First-principles data

compound & symmetry & case & theory & remark & result \\
\hline
LaAuGe & - & (11-20) film, about 9 Å thick (on the ordered crystal's own axes) & HSE06 & - & average DOS within approximately ±0.2 eV of the Fermi level 0.465 states/eV per atom \\
Hf2NiC & Cmcm & (110) surface, 9.8 Å film & r2SCAN+rVV10 & doubtful: it includes the strain energy of another functional's geometry & surface energy γ 2.99 J/m² \\